With r2SCAN+rVV10, we obtain for PbZnBr4 (space group I41/amd) an electron mass (in the ab plane) of 0.46 m_e and an electron mass (along c) of 4.6 m_e.